Simulation summary

Within DFT (r2SCAN), Zr diffusion by exchange with a vacancy in RuTi in Pm-3m, No. 221 (substituting for Ti, as a complex with a vacant Ti site) (remark: not checked against measurements; an upper bound; activation energies built on it missed their lab check) is found to have a migration barrier in all three dimensions of 2.64 eV and a maximum saddle-point energy of the dopant-moving jumps, with the lowest dopant–vacancy pair as zero of 2.47 eV.
N on B's site in BN in F-43m (net spin 1 μB at charge +1 and 0 μB at charge 0) was studied in DD-r2SCAN, where its offset ΔQ of the potential energy curve minima for charge states +1 and 0 equals 0.98 amu^½ Å and its largest atomic displacement between the +1 and 0 charge states equals 0.23 Å.
Rh on N's site in VN in P-6m2 was studied in optB86b-vdW on r2SCAN geometries (remark: not checked against measurements; may not be converged with the cell's size), where its defect formation energy of dissolved Rh, chemical potentials set by bulk Rh and N2 equals 9.27 eV.
An O atom (neighbours Ga at 1.82 Å (which has 4 O), Zn at 2.04 Å (5 O), In at 2.11 Å (6 O)) in amorphous indium gallium zinc oxide with an atomic ratio of In:Ga:Zn = 1:3:2 (pristine, quenched model 5, 1 eV broadening, energies calibrated against the measured ZnO peak) was studied in r2SCAN with a full core hole (remark: such values missed their lab check; a learned potential made the glass), where its oxygen K-edge photoabsorption onset (defined by σ reaching 0.25 Mb) equals 531.93 eV, its center of gravity of the O K-edge absorption from 528 to 548 eV equals 538.62 eV, its oxygen K-edge absorption peak energy (1st of 5 peaks) equals 533.6 eV, its O K-edge NEXAFS peak energy (2nd peak out of 5) equals 536.9 eV, its position of the 3rd of 5 oxygen K-edge X-ray absorption peaks equals 541.4 eV and its energy position of peak 4 of 5 in the O K-edge X-ray absorption near-edge structure equals 543.9 eV.